DFT-r2SCAN gives tetragonal Ba₃Sr₅Ti₈O₂₄ (P4/mmm) a m_e* (DOS) of 2.4 m₀, an effective density of states for electrons at T = 300 K of 9.6e+19 per cm³, an energy difference between the first and second conduction bands of 0.00 eV, a m_h of 1.9 m₀, a hole DOS mass m_dh of 5.7 m₀ and a valence band effective density of states N_v at 300 K of 3.4e+20 per cm³.
DFT-r2SCAN predicts that monoclinic Zr₂CoSn₂ (C2/m) has a cobalt electric field gradient (V_zz) of -4.29 ×10²¹ V/m², an asymmetry parameter of the electric field gradient at Co of 0.64, a magnitude of e²qQ/h at the Co site of 43.6 MHz and a max. NQR freq. (Co) of 8.94 MHz.
DFT-r2SCAN gives monoclinic LaY₂Ni₄Ga₂ (C2/m) a single-crystal elastic constant C46 of 6.3 GPa.
DFT-r2SCAN gives Hf6Sn2Ge (P-62m) a single-crystal elastic constant C11 of 230 GPa, a single-crystal elastic constant C12 of 83.1 GPa, a single-crystal elastic constant C13 of 91.4 GPa, a single-crystal elastic constant C33 of 177 GPa and a single-crystal elastic constant C44 of 82.9 GPa.
r2SCAN+rVV10 gives rhombohedral KTlBa₂I₆ (R3) a mean net atomic charge of K from Bader analysis of 0.83 e, a mean net atomic charge of Tl from Bader analysis of 0.61 e, a mean net atomic charge of Ba from Bader analysis of 1.52 e and a mean net atomic charge of I from Bader analysis of -0.75 e.
DFT-r2SCAN predicts that orthorhombic LaSc₄S₆ (Cmcm) has an unscreened intraband plasma energy of 3.07 eV, a lowest principal unscreened plasma frequency of 0.97 eV, a lowest plasmon energy of 1.87 eV, a width Δ(ħω) of the transparency band above the plasmon of 0.00 eV, a −ε_1/ε_2 at 633 nm of 0.02 and a solar absorptance of an opaque sample of 58 %.
DFT-r2SCAN predicts that trigonal Zn₂Ga₃ (P3̄m1) has a real relative permittivity (n² − k²) at 633 nm of -40 and an ε″(633 nm) of 22.
r2SCAN+rVV10 predicts that tetragonal La₅RuTe₄ (I4/m) has a mean net atomic charge of La from Bader analysis of 1.47 e, a mean net atomic charge of Ru from Bader analysis of -2.03 e and a mean net atomic charge of Te from Bader analysis of -1.32 e.